formula	space group	case	method	median mean free path of heat carriers [nm]	median group velocity of heat-carrying phonons [km/s]	median τ of heat-carrying phonons [ps]
indium(III) phosphate (InPO4)	Pnma	at 300 K	r2SCAN	33	3.0	11